## LaNiC2 (Amm2), (111) surface, no spin
r2SCAN results
γ_surf: 1.16 J/m^2

## Zn2I3F (Cmc21, No. 36), (001) face
r2SCAN results
γ_surf: 0.06 J/m^2